Computed values

At the transition-state theory on r2SCAN+rVV10 level, the reaction Ge-H* + MoO2Cl2 → Ge-MoO2Cl* + HCl on Ge(100)-2×1:H, with a single H on every dimer atom (surface cell area 1.28 nm², p = 10 Pa) (remark: this method missed its lab check on sticking probabilities; with estimated vibrations) shows a log10(r_net / s⁻¹) per site at 150 °C, competing reactions neglected of -7.6, a log10(r_net / s⁻¹) per site at 250 °C, competing reactions neglected of -6.1, a log10(r_net / s⁻¹) per site at 350 °C, competing reactions neglected of -5.1 and a log10(r_net / s⁻¹) per site at 450 °C, competing reactions neglected of -4.3.
According to transition-state theory on r2SCAN+rVV10, the reaction O-H* + Ru(EtCp)2 → O-Ru(EtCp)* + EtCpH (Ru(EtCp)2 = bis(ethylcyclopentadienyl)ruthenium) at a full inhibitor layer of benzoic acid (bound by PhCOOH + OH* → C7H5O2* + H2O; 3.4 per nm²) on amorphous SiO2 film surface with an areal OH density of 4.1/nm² (surface cell area 1.45 nm², p = 10 Pa) (remark: not checked against measurements; from a constrained structure, not a true saddle; one patch of a glass that a learned potential made; the slab has a lower form; with estimated vibrations) has a log10(k/s⁻¹) from the adsorbed state at 250 °C of -56.5.
At the transition-state theory on HSE06-D3(BJ)//r2SCAN+rVV10 level, Hf(NO3)4 adsorbed on a full inhibitor layer of aniline (bound by aniline + OH* → C6H6N* + H2O; 4.2 per nm²), less one molecule per cell, on amorphous HfO2 with 6.7 OH per nm² (1.19 nm² cell) (remark: not checked against measurements; one patch of a glass that a learned potential made; with estimated vibrations) shows an Arrhenius activation energy of molecular desorption at 250 °C of 0.67 eV, a log10[k_des,mol (s⁻¹)] at 150 °C of 9.7, a log10[k_des,mol (s⁻¹)] at 250 °C of 11.2 and a log10[k_des,mol (s⁻¹)] at 350 °C of 12.2.
According to transition-state theory on r2SCAN+rVV10, the reaction Ru(tmm)(CO)3 → C7H5O3Ru* + H* (by C-H scission; Ru(tmm)(CO)3 = tricarbonyl(trimethylenemethane)ruthenium) at a full inhibitor layer of diethyl sulfide (bound by Et2S → C2H5S* + C2H5*; 2.5 per nm²) on bare Ru(0001) (1.57 nm² cell, gas at 10 Pa) (remark: not checked against measurements; from a constrained structure, not a true saddle; the inhibitors move aside, over an unknown barrier; the top may be a constrained point on the way into the layer; with estimated vibrations) has a log10(r_net / s⁻¹) per site at 150 °C, competing reactions neglected of -5.5, a log10(r_net / s⁻¹) per site at 250 °C, competing reactions neglected of -4.6 and a log10(r_net / s⁻¹) per site at 350 °C, competing reactions neglected of -4.0.
According to optB88-vdW//r2SCAN+rVV10, the reaction [C5H7O2]* + Mo(cht)(CO)3 → [C5H7O2]Mo(cht)(CO)2* + CO (Mo(cht)(CO)3 = tricarbonyl(cycloheptatriene)molybdenum) at a full inhibitor layer of acetylacetone (enol) (bound by Hacac → C5H7O2* + ½ H2; 3.4 per nm²) on bare TiN(100) (1.78 nm² cell) (remark: not checked against measurements; from a constrained structure, not a true saddle; its electronic state is in doubt) has a transition-state energy relative to the adsorbed state of 5.35 eV.
According to transition-state theory on rev-vdW-DF2//r2SCAN+rVV10, tricarbonyl(cycloheptatriene)molybdenum adsorbed on a full inhibitor layer of pyridine (bound by pyridine → C5H4N* + ½ H2; 4.7 per nm²) on clean tungsten (110) surface (1.48 nm² supercell) (remark: not checked against measurements; with estimated vibrations) has a log10[k_des,mol (s⁻¹)] at 150 °C of 12.8.
According to transition-state theory on rev-vdW-DF2//r2SCAN+rVV10, the reaction Ru(EtCp)2 → Ru(EtCp)* + EtCp* (Ru(EtCp)2 = bis(ethylcyclopentadienyl)ruthenium) on clean copper (100) surface (surface cell area 1.01 nm², p = 10 Pa) (remark: this method missed its lab check on sticking probabilities; crowded by its periodic images; with estimated vibrations) has a log10(k/s⁻¹) from the adsorbed state at 250 °C of -4.7.